DFT results

Calculations on amorphous N55Si45 at 2.714 g/cm³ with r2SCAN+rVV10 (remark: a learned potential made the glass) yield an ion-clamped dielectric constant of 4.47 and a total static dielectric constant of 8.66.
With r2SCAN+rVV10, we obtain for non-crystalline Zn0.34In0.3Zr0.25Ga0.11O1.46 (remark: a learned potential made the glass) an ion-clamped dielectric constant of 4.29 and a total static dielectric constant of 18.0.